Computed values

| Compound | Symmetry | Case | Functional | Atomic volume [Å³/atom] |
|---|---|---|---|---|
| RhPdZnAl | P4mm, tetragonal | +1.5% uniaxial deformation along [110] | SOGGA | 13 |